1. Al$_{6}$SbP$_{2}$As$_{3}$ (Cm): DFT (PBE) energy of mixing from Al2PAs and Al2SbAs in the R3m structure 1.671 meV/atom